DFT results

r²SCAN gives Tb3GaC (Pm-3m) a heat of formation of -0.57 eV/atom.

r²SCAN, with independent particles predicts that La2C (R-3m) has a film k at 193 nm of 1.72, a refractive index n of the film at 193 nm of 1.32 and a film thickness required to reach an optical density of 3 at 193 nm of 64 nm.

r²SCAN predicts that ZrTa2C (P4/nmm) has a magnetic moment per atom of 0.00 μB per atom.

r²SCAN gives Lu2AuHg (Fm-3m) a heat of formation of -0.71 eV/atom.

r²SCAN predicts that skutterudite Co2Ge3S3 (R-3) has a magnetic moment per atom of 0.00 μB per atom.

r²SCAN gives TbFe6Ge6 (Cmcm) (remark: 4f moments left out) a maximum local magnetic moment of 2.56 μ_B, a magnetization of 0.00 T, an abs((N_↑ − N_↓)/(N_↑ + N_↓)) at EF of 0.00 % and an energetic preference for ferromagnetism over the lowest-lying alternative ordering of -13 meV per magnetic atom.

r²SCANh, of the electrons alone, at long wavelengths gives Ca6TiO8 (Fm-3m) a birefringence of 0.000 and a RI of 1.852.

r²SCAN predicts that the (20-21) surface of ScMn6Si6 (P6/mmm) has a specific surface energy of 1.99 J m-2.

the bands' velocities (r²SCAN, with PBEsol's spin-orbit correction) predicts that B2 MgTl (Pm-3m) has a plasma energy ħω_p (r2SCAN) of 8.50 eV.

HSE06, of the electrons alone, at long wavelengths predicts that LuAl(BO3)2 (R-3) has a birefringence of 0.072 and a RI of 1.758.

r²SCAN+U predicts that Li2Ni3AlO6 (C2) has a lowest optical phonon frequency at Γ of 195 1/cm.

r²SCAN+U gives La2MgMoO6 (P-1) a theoretical density of 6.47 g/cm^3 and a signed distance to the hull of all other phases (positive above) of -6 meV per atom.